Computed values

## gaseous (1,5-cyclooctadiene)dimethylplatinum (PtMe2(cod)), Pt atom (bonded to 6 C), in the isolated-molecule limit
r²SCAN ΔSCF on r²SCAN+rVV10 geometries results
remark: its lab check passed, but lacked some of these elements; less sure for a transition metal in a compound
core-level Pt 4f7/2 binding-energy shift (relative to Pt bonded to 8 C in gaseous Pt(MeCp)Me3): -0.76 eV
initial-state part of the Pt 4f7/2 shift (relative to Pt bonded to 8 C in gaseous Pt(MeCp)Me3): -0.57 eV
final-state (screening) part of the Pt 4f7/2 shift (relative to Pt bonded to 8 C in gaseous Pt(MeCp)Me3): -0.19 eV

## Ru(0001), with a quarter layer of O in hcp hollows (2×2), Pt atom (bonded to 5 C, and to O of the surface) of intact adsorbed Pt(MeCp)Me3, coverage 0.99 per nm²
RPBE ΔSCF on r²SCAN+rVV10 geometries results
remark: not checked against measurements; partly dissociated, with a bond stretched by over 18%; less sure for a transition metal in a compound
core-level Pt 4f7/2 binding-energy shift (relative to Pt bonded to 8 C in gaseous Pt(MeCp)Me3, after adding the adsorbate-free surface's work function): -0.82 eV